First-principles data

formula	symmetry	system	method	remark	result
monoclinic gallium(III) oxide	-	Ni on the Ga site (Ni_Ga), charge -1, spin 1, on the Ga site with 6 O at a mean 2.00 Å, about Cs symmetry, nucleus: Ga with 6 O at 1.95 to 2.09 Å, 3.06 Å from the atom with the most spin, mean of 2 alike	PBEsol on HSE06 geometries	-	quadrupole coupling eQVzz/h of ⁶⁹Ga 11.9 MHz; net spin on the atom (in its Voronoi cell) -0.001 electrons
wurtzite gallium nitride	-	interstitial Fe atom (Fe_i), charge +2, spin 2, about Cs symmetry, nucleus: Ga with 4 N at 1.89 to 2.06 Å and 1 Fe at 2.52 Å, 2.52 Å from the atom with the most spin, mean of 2 alike	HSE06	the sign means little, as η is near 1	quadrupole coupling eQVzz/h of ⁶⁹Ga 34.3 MHz; field-gradient asymmetry η 0.97
IGZO	#10	vacancy–Al defect pair (V_Ga–Al_Ga), Ga and Zn ordered in rows, charge -2, spin 1/2, about Cs symmetry, nucleus: Ga with 4 O at 1.80 to 1.94 Å, 4.09 Å from the atom with the most spin, mean of 2 alike	HSE06	-	quadrupole coupling eQVzz/h of ⁶⁹Ga -31.1 MHz; field-gradient asymmetry η 0.51; net spin on the atom (in its Voronoi cell) 0.000 electrons